First-principles data

| Crystal | Symmetry | System | Method | Remark | Isotropic ¹¹⁵In hyperfine coupling a [MHz] | Axial ¹¹⁵In hyperfine coupling b (A∥ = a + 2b) [MHz] |
|---|---|---|---|---|---|---|
| bixbyite In2O3 | Ia-3 | F interstitial, charge 0, spin 1/2, about C1 symmetry, nucleus: In with 6 O at 2.11 to 2.24 Å, 4.64 Å from the atom with the most spin | DD-PBE0 on HSE06 geometries | the isotropic part lacks core polarization | -20.2 | 1.29 |
| InGaZnO4 | P2/m | F-Mg pair (F_i–Mg_Zn), Ga and Zn ordered in rows, charge 0, spin 1/2, about C1 symmetry, nucleus: In with 6 O at 2.16 to 2.23 Å, 5.09 Å from the atom with the most spin | hybrid DFT (HSE06) | a lower, rearranged state exists; the isotropic part lacks core polarization | -6.57 | -0.14 |